Formula  Symmetry  Case  Functional  Remark  Result
Sr3TeO6  R-3  -  PBE  -  hole eff. mass (directional harmonic avg.) 2.033 m_0
WMo3S3Se5  P3m1  -  PBE  -  hole eff. mass (directional harmonic avg.) 1.124 m_0
Hf2TiVO8  Cm  -2.25% axial strain in the [001] direction  PBE+U  doubtful  hole eff. mass (directional harmonic avg.) 5.744 m_0
CsKHCl  P4mm  uniaxially strained by +2.4% along [001], zero transverse strain  r2SCAN  doubtful  hole eff. mass (directional harmonic avg.) 1.218 m_0
Cs2Se  P6_3/mmc  at 0.5 GPa  LDA  doubtful  hole eff. mass (directional harmonic avg.) 0.719 m_0
TaNbO5  Cm  -2.25% biaxial strain parallel to (001)  PBE  -  hole eff. mass (directional harmonic avg.) 1.331 m_0; strain energy 9.640 meV per atom; avg. in-plane stress (+ = tension) -3.574 GPa
Cd4Sn2SiGeO12  R-3  -  PBE  -  hole eff. mass (directional harmonic avg.) 2.187 m_0
MgLa2O4  I4/mmm  +1.6% biaxial strain parallel to (001)  PBEsol  doubtful  hole eff. mass (directional harmonic avg.) 1.756 m_0
Y2ScInN4  Pmmm  shear strain of +4.5% between the [100] and [010] directions  LDA  -  hole eff. mass (directional harmonic avg.) 0.342 m_0; strain energy 10.79 meV per atom; shear component of the stress tensor 5.971 GPa
W2Mo2S3Se5  Pm  +2.4% biaxial strain in the (001) plane, other dimensions held  PBE+D3(BJ)  -  hole eff. mass (directional harmonic avg.) 0.762 m_0; strain energy 16.06 meV per atom; avg. in-plane stress (+ = tension) 5.526 GPa
B2PN  P-4m2  -0.8% biaxial strain in the (001) plane  r2SCAN  -  hole eff. mass (directional harmonic avg.) 0.268 m_0; strain energy 1.940 meV per atom; avg. in-plane stress (+ = tension) -4.216 GPa
Sn3Ge5S4Se4  -  nanosheet  GLLB-SC  -  hole eff. mass (directional harmonic avg.) 0.208 m_0
InAl5N6  P3m1  +1.8% shear strain between [0001] and [11-20]  RPBE  -  hole eff. mass (directional harmonic avg.) 0.778 m_0
cubic CsPbF3  Pm-3m  -  RPBE+D3  doubtful  hole eff. mass (directional harmonic avg.) 0.340 m_0
SrAl2HfO6  R32  -  mBJ  doubtful  hole eff. mass (directional harmonic avg.) 1.811 m_0
KBiHf2O6  Pmm2  +3% axial strain in the [100] direction  PBEsol  doubtful  hole eff. mass (directional harmonic avg.) 1.671 m_0; strain energy 8.212 meV per atom